DFT results

With LAK ΔSCF on r²SCAN geometries, we obtain for an O atom (neighbours Ga at 1.81 Å (which has 5 O), Ga at 1.84 Å (4 O), Zn at 2.06 Å (4 O)) in Ga-Zn-O in the amorphous phase (Ga:Zn at. ratio 1:1) (melt-quench model no. 3, without defects) (remark: not checked against measurements; a learned potential made the glass) an O 1s core-level binding energy shift relative to the O average in the defect-free film of -0.49 eV.

Calculations on a pair of substitutional Mn and Ti atoms on the Cu sublattice of copper (Cu) (space group Fm3̄m) (supercell size: 108 sites) with r2SCAN yield a Mn–Ti interatomic distance (most energetically favourable geometry identified) of 3.56 Å.